{"compound": "O1 P1 Ru1 Y1", "space_group": "P4/nmm, no. 129", "method": "PBEsol+DMFT", "maximum dynamically screened moment of a d shell in the paramagnetic state [μ_B]": 0.061, "largest instantaneous d-shell magnetic moment [μ_B]": 1.441, "m*/m_band": 1.087}
{"compound": "As1 O1 Si1 V1", "space_group": "Pmma, no. 51", "method": "PBEsol+DMFT", "maximum dynamically screened moment of a d shell in the paramagnetic state [μ_B]": 1.672, "largest instantaneous d-shell magnetic moment [μ_B]": 2.352}
{"compound": "Mn2FePtPd2 intermetallic", "space_group": "P4mm, no. 99", "system": "+3% [110] uniaxial strain", "method": "PBEsol+DMFT", "remark": "not the ground state", "maximum dynamically screened moment of a d shell in the paramagnetic state [μ_B]": 4.057, "largest instantaneous d-shell magnetic moment [μ_B]": 4.134}
{"compound": "ruthenium iron zinc carbide (RuFe2ZnC)", "space_group": "P4/mmm, no. 123", "system": "under 5 GPa", "method": "PBEsol+DMFT", "maximum dynamically screened moment of a d shell in the paramagnetic state [μ_B]": 1.309, "largest instantaneous d-shell magnetic moment [μ_B]": 2.046, "m*/m_band": 3.465}
{"compound": "W3Ir2Ni intermetallic", "space_group": "P4/mmm, no. 123", "method": "PBEsol+DMFT", "maximum dynamically screened moment of a d shell in the paramagnetic state [μ_B]": 0.106, "largest instantaneous d-shell magnetic moment [μ_B]": 1.053, "m*/m_band": 1.101}
{"compound": "Hf3Mn2Ag intermetallic", "space_group": "P4/mmm, no. 123", "method": "PBEsol+DMFT", "maximum dynamically screened moment of a d shell in the paramagnetic state [μ_B]": 0.320, "largest instantaneous d-shell magnetic moment [μ_B]": 1.811, "m*/m_band": 1.264}
{"compound": "Sn4Co2PdNi intermetallic", "space_group": "Amm2, no. 38", "method": "PBEsol+DMFT", "maximum dynamically screened moment of a d shell in the paramagnetic state [μ_B]": 0.314, "largest instantaneous d-shell magnetic moment [μ_B]": 1.397, "m*/m_band": 1.416}
{"compound": "strontium iron iridium germanide (Sr2FeIr4Ge3)", "space_group": "P-4m2, no. 115", "method": "PBEsol+DMFT", "maximum dynamically screened moment of a d shell in the paramagnetic state [μ_B]": 2.579, "largest instantaneous d-shell magnetic moment [μ_B]": 2.790}
{"compound": "CoCu2In4 intermetallic", "space_group": "R-3m, no. 166", "method": "PBEsol+DMFT", "maximum dynamically screened moment of a d shell in the paramagnetic state [μ_B]": 0.587, "largest instantaneous d-shell magnetic moment [μ_B]": 1.469, "m*/m_band": 1.725}
{"compound": "Ni5 Pd1 Se2 Te6", "space_group": "R3m, no. 160", "system": "under 1.5 GPa", "method": "PBEsol+DMFT", "maximum dynamically screened moment of a d shell in the paramagnetic state [μ_B]": 0.122, "largest instantaneous d-shell magnetic moment [μ_B]": 1.036, "m*/m_band": 1.232}
{"compound": "Nb1 S6 Se4 Sn4", "space_group": "P3m1, no. 156", "method": "PBEsol+DMFT", "maximum dynamically screened moment of a d shell in the paramagnetic state [μ_B]": 0.303, "largest instantaneous d-shell magnetic moment [μ_B]": 1.711, "m*/m_band": 1.218}
{"compound": "Co3Au7 intermetallic", "space_group": "C2/m, no. 12", "method": "PBEsol+DMFT", "maximum dynamically screened moment of a d shell in the paramagnetic state [μ_B]": 1.834, "largest instantaneous d-shell magnetic moment [μ_B]": 1.938}
{"compound": "Ni7Sn", "space_group": "P-6m2", "system": "-3.6% biaxial strain in the (0001) plane", "method": "PBEsol+DMFT", "maximum dynamically screened moment of a d shell in the paramagnetic state [μ_B]": 0.290, "largest instantaneous d-shell magnetic moment [μ_B]": 1.037, "m*/m_band": 1.967}
{"compound": "Pd3Co intermetallic", "space_group": "P6_3/mmc, no. 194", "system": "-0.75% biaxial strain parallel to (0001)", "method": "PBEsol+DMFT", "maximum dynamically screened moment of a d shell in the paramagnetic state [μ_B]": 1.861, "largest instantaneous d-shell magnetic moment [μ_B]": 2.005}
{"compound": "S1 Se1 V1", "space_group": "R-3m, no. 166", "system": "constrained to the TaSeS lattice", "method": "PBEsol+DMFT", "maximum dynamically screened moment of a d shell in the paramagnetic state [μ_B]": 0.697, "largest instantaneous d-shell magnetic moment [μ_B]": 1.933, "m*/m_band": 1.632}
{"compound": "Ru2O3", "space_group": "Cmcm", "system": "on the lattice of Fe2O3", "method": "PBEsol+DMFT", "maximum dynamically screened moment of a d shell in the paramagnetic state [μ_B]": 1.306, "largest instantaneous d-shell magnetic moment [μ_B]": 2.134, "m*/m_band": 2.229}